Calculated properties

When interstitial Cr (Crᵢ) in HfZrO₄ (hafnium zirconium oxide) (Cmmm, no. 65) is calculated with DFT-HSE06, the distance from the Cr atom to its nearest neighbour, O (charge +4) is 1.81 Å, the distance from the Cr atom to its nearest neighbour, O (charge +3) is 1.90 Å, the distance from the Cr atom to its nearest neighbour, O (charge +2) is 1.96 Å, the distance from the Cr atom to its nearest neighbour, O (charge +1) is 1.97 Å and the distance from the Cr atom to its nearest neighbour, O (charge 0) is 2.03 Å.
When a free-standing (001) slab of polar orthorhombic (Pca21) ZrO₂ with 8 cation layers (polar axis c, with 2 H2O taken up on each face and 1 × (H⁺ taken off on the positive face and H⁺ added on the negative face) per 27 Å² cell) is calculated with LDA on r²SCAN+rVV10 geometries (remark: not checked against measurements), the surface energy (mean of both faces, relative to the crystal and free H2O at 0 K) is -0.61 J/m2, the energy relative to the bulk monoclinic (P21/c) phase and free H2O at 0 K is -86.1 meV per cation and the energy of the crystal that it was cut from relative to the bulk monoclinic (P21/c) phase is 40.1 meV per cation.
When gaseous ZrMeCl3 (name: trichloro(methyl)zirconium) is calculated with ωB97X-D3(BJ), the Hirshfeld charge on the Zr atom is 0.66 e, the Hirshfeld charge on the methyl ligand is -0.13 e and the Hirshfeld charge on each Cl atom is -0.18 e.
When the gas-phase ion-pair formation e⁻ + Hf(NMe2)2(OiPr) → Hf(NMe2)2⁺ + OiPr⁻ + e⁻ is calculated with ωB97M-V//ωB97X-D3(BJ) (remark: not checked against measurements), the thermochemical threshold energy at 0 K is 9.09 eV.
When a 5-layer stack of WSe2 in AbA BcB CbC BcB AbA stacking (sites lettered from the bottom, anions in capitals) is calculated with rev-vdW-DF2 with spin-orbit coupling (remark: not checked against measurements), the conduction band minimum relative to the vacuum above (at 0.56 of the way from Γ to K) is -4.054 eV, the share of the conduction band minimum on layer 1 from the bottom is 16 %, the share of the conduction band minimum on layer 2 from the bottom is 26 %, the share of the conduction band minimum on layer 3 from the bottom is 18 %, the share of the conduction band minimum on layer 4 from the bottom is 26 % and the share of the conduction band minimum on layer 5 from the bottom is 16 %.
We ran r²SCAN+rVV10 on an N dangling bond (backed by two Si) near the interface of Si3N4 on the polar faces of GaN (2.4 Å into the amorphous Si3N4 from interface 2, the N face, (000-1), of GaN against Si3N4, total charge 0, reaction: N• + H2 → N-H + H) (remark: one path at one site in one model; the released atom ends up bonded, not free; not checked against measurements) and found that its forward barrier is 0.90 eV.
When the reaction hexyne → C6H9* + H* (by C-H scission; hexyne = 3-hexyne) on amorphous WO₃ slab with a surface OH density of 4.1 per nm², modeling the native oxide on tungsten (1.46 nm² cell, gas at 10 Pa) is calculated with transition-state theory on optB88-vdW//r²SCAN+rVV10 (remark: r2SCAN+rVV10 missed its lab check on sticking probabilities; a by-product's leaving isn't counted; a lower path may exist; a spin crossing wasn't calculated; its electronic state is in doubt; one patch of a glass that a learned potential made; the product can fall back, so it assumes a further step that takes 1 s; with estimated vibrations), the log10 of the net rate per site in s⁻¹, ignoring competing reactions (150 °C) is -21.6, the log10 of the net rate per site in s⁻¹, ignoring competing reactions (250 °C) is -20.2, the log10 of the net rate per site in s⁻¹, ignoring competing reactions (350 °C) is -19.3 and the log10 of the net rate per site in s⁻¹, ignoring competing reactions (450 °C) is -18.7.
When surface decomposition of CH₃CHCH* to CH₃CCH* + H* on the Al termination of RuAl(100) is calculated with harmonic transition-state theory on r²SCAN+rVV10//rev-vdW-DF2 (remark: the same calculation in rev-vdW-DF2 missed its lab check on barriers), the log10 of the forward rate constant in s⁻¹ (200 °C) is 1.3, the log10 of the forward rate constant in s⁻¹ (300 °C) is 3.1 and the log10 of the forward rate constant in s⁻¹ (400 °C) is 4.3.
We ran detailed balance with unit sticking on RPBE//rev-vdW-DF2 on TaI₃ adsorbed on (101̄1)-oriented ε-TaN terminated by nitrogen atoms (remark: the same calculation in rev-vdW-DF2 missed its lab check on binding energies; some starts fell apart, so it may be short-lived) and found that its log10 of the desorption rate constant in s⁻¹ (200 °C) is -29.6, its log10 of the desorption rate constant in s⁻¹ (300 °C) is -21.1 and its log10 of the desorption rate constant in s⁻¹ (400 °C) is -15.2.
We ran LAK + Boltzmann transport with a constant mean free path on ZrMo₂ Laves phase (r2SCAN structure) (remark: not checked against measurements) and found that its transverse orbital magnetoresistance Δρ/ρ (averaged over three axes, with field times mean free path at 100 T nm) is 0.51 %, its transverse orbital magnetoresistance Δρ/ρ (averaged over three axes, with field times mean free path at 1000 T nm) is 23 %, its longitudinal orbital magnetoresistance Δρ/ρ (averaged over three axes, with field times mean free path at 100 T nm) is 0.12 % and its longitudinal orbital magnetoresistance Δρ/ρ (averaged over three axes, with field times mean free path at 1000 T nm) is 4.3 %.
We ran ωB97M-V//ωB97X-D3(BJ) on the gas-phase dissociation MoO2Cl2(NMe3)⁺ (in loosely held pieces) → MoO2Cl(NMe3)⁺ + Cl (remark: not checked against measurements) and found that its dissociation energy at 0 K is 2.08 eV.
We ran RPBE//rev-vdW-DF2 on the reaction Ti(CH3NCH2)(N(CH3)2)2(Cp)* → Ti(N(CH3)2)2(Cp)* + CH3NCH2* on Si-terminated C54-TiSi2(111) and found that its activation barrier from the adsorbed reactant is 1.88 eV.
When dissociative electron attachment to gas-phase Ru(NH₂) giving Ru⁻ + NH₂ is calculated with CCSD(T)//ωB97X-D3(BJ) (remark: not checked against measurements; an atom's spin-orbit lowering may be too small), the thermochemical threshold energy at 0 K is 1.62 eV.
We ran ωB97M-V//ωB97X-D3(BJ) on the gas-phase reaction e + HNCO → HNC + O⁺ + 2e (parent molecule: isocyanic acid) (remark: unsure, as CCSD(T) disagrees) and found that its thermochemical threshold energy at 0 K is 19.53 eV.
When gaseous AlCl2(NHMe) (name: dichloro(methylamido)aluminium) is calculated with binary-encounter-Bethe (BEB) theory on Hartree-Fock orbitals with an ωB97M-V threshold (remark: not checked against measurements), the electron-impact ionization rate coefficient (Maxwellian electrons, kT = 2 eV) is 2.6e-16 m³/s, the electron-impact ionization rate coefficient (Maxwellian electrons, kT = 3 eV) is 2.3e-15 m³/s, the electron-impact ionization rate coefficient (Maxwellian electrons, kT = 5 eV) is 1.7e-14 m³/s and the electron-impact ionization rate coefficient (Maxwellian electrons, kT = 10 eV) is 9.2e-14 m³/s.
When MoCl5 adsorbed on a full inhibitor layer of trichloro(propyl)silane (bound by Si(nPr)Cl3 → SiC3H7* + 3 Cl*; 1.3 per nm²), less one molecule per cell, on clean tungsten (110) surface (1.48 nm² cell) is calculated with transition-state theory on r²SCAN+rVV10 (remark: not checked against measurements; the inhibitors move aside, over an unknown barrier; with estimated vibrations), the Arrhenius activation energy of molecular desorption (400 °C) is 6.65 eV, the log10 of the prefactor of molecular desorption in s⁻¹ (400 °C) is 18.7, the log10 of the rate constant of molecular desorption in s⁻¹ (250 °C) is -45.5, the log10 of the rate constant of molecular desorption in s⁻¹ (400 °C) is -31.1 and the log10 of the rate constant of molecular desorption in s⁻¹ (550 °C) is -22.1.
We ran ωB97M-V/C-PCM//B3LYP-D4 on the aqueous cleavage of the Si-H bond of Si(OH)F2-H by HF2⁻ (3 further explicit waters, etchant at 1 mol/L, associative path) (remark: this method missed its lab check) and found that its Gibbs energy of the reactant complex relative to the separated reactants (25 °C) is 15.0 kJ/mol, its Gibbs energy of the first intermediate relative to the separated reactants (adduct, 25 °C) is -6.2 kJ/mol, its Gibbs energy of the second transition state relative to the separated reactants (Si-F forms and H transfer, 25 °C) is 32.0 kJ/mol, its Gibbs energy of the second intermediate relative to the separated reactants (adduct, 25 °C) is 33.9 kJ/mol, its Gibbs energy of the third transition state relative to the separated reactants (Si-H breaks and H transfer, 25 °C) is 43.7 kJ/mol and its Gibbs energy of the product complex relative to the separated reactants (25 °C) is -115.4 kJ/mol.
We ran DFT-HSE06 on an O₂ molecule at an interstitial site in amorphous InGaZnO with an In:Ga:Zn ratio of 5:1:6 (at a site beside a void where it rests at charge 0 as a triplet O2 molecule, with O bonded to no metal, and O bonded to no metal) (remark: a learned potential made the glass; not checked against measurements, and a related check on crystals missed; one site in one model; includes a lasting rearrangement of the glass) and found that its transition level below conduction band (0/-2) is 0.59 eV and its transition level below conduction band (-1/-2) is 0.39 eV.
We ran r²SCAN+SOC + Boltzmann transport with a constant mean free path on BaPdSi₃ (barium palladium silicide) (I4mm, no. 107) (r2SCAN structure) (remark: the same calculation in r2SCAN missed its lab check) and found that its apparent carrier density from the size of the mean Hall coefficient at 295 K is 14.7 ×10²² cm⁻³ and its Hall mobility at 295 K per nm of mean free path is 0.274 cm²/(V s).
When the reaction In(CH3)3(g) → In(CH3)2* + CH3* (dissociative adsorption; the two halves go to the two atoms of one dimer) at whichever two nearby dimer atoms give the lowest path (bare Si and bare Si) on clean Si(001)-(2×1) surface (2.36 nm² cell) is calculated with r²SCAN+rVV10 (remark: its k-points omit Γ, so the gap may be too wide), the highest occupied level of the slab (before the step, relative to vacuum) is -5.35 eV and the lowest unoccupied level of the slab (before the step, relative to vacuum) is -4.77 eV.
We ran scalar-relativistic r²SCAN on the Zn–La pair (neutral atoms, isolated) (lowest electronic state found, head-on collision, by centre-of-mass energy) (remark: not checked against measurements) and found that its distance of closest approach (at 300 eV) is 0.882 Å, its distance of closest approach (at 1000 eV) is 0.650 Å and its distance of closest approach (at 3000 eV) is 0.4631 Å.
We ran optB88-vdW//rev-vdW-DF2 on P2 adsorbed on the (101̄2) facet of NbSi₂ with Si as the terminating layer (remark: the same calculation in rev-vdW-DF2 missed its lab check; the surface itself rearranges) and found that its formation energy (against PH3(g) and H2(g)) is -2.67 eV.
When a Zn atom (bonded to 5 O; 3.80 Å from the defect) at an O vacancy (charge 0; the missing O was bonded to 1 In, 1 Ga and 1 Zn; nearest metals In at 1.6 Å, Ga at 1.6 Å, Zn at 2.7 Å, Zn at 3.1 Å and Ga at 3.4 Å) in amorphous form of InGaZnO₄ is calculated with HSE06 on r²SCAN geometries (remark: such values missed their lab check; a learned potential made the glass), the quadrupole coupling C_Q of ⁶⁷Zn is 11.8 MHz.
When the gas-phase dissociative ionization e⁻ + GaH2F → GaH2 + F⁺ + 2 e⁻ is calculated with ωB97M-V//ωB97X-D3(BJ) (remark: not checked against measurements), the thermochemical threshold energy at 0 K is 23.08 eV.